{"compound": "AgFr₄Br₃", "space_group": "#65", "method": "HSE06", "remark": "without LO-TO splitting", "highest Γ-point phonon frequency [cm-1]": 73}
{"compound": "TiSeTe", "space_group": "P63mc", "system": "on the lattice of ZrSeTe", "method": "rVV10", "remark": "without LO-TO splitting", "highest Γ-point phonon frequency [cm-1]": 244}
{"compound": "Al₅CoY", "space_group": "#123", "system": "uniaxially strained by +3% along [100]", "method": "r2SCAN", "remark": "without LO-TO splitting", "highest Γ-point phonon frequency [cm-1]": 399}
{"compound": "InScO3", "space_group": "Imma", "system": "on the lattice of YScO3", "method": "PBEsol", "remark": "without LO-TO splitting", "highest Γ-point phonon frequency [cm-1]": 652}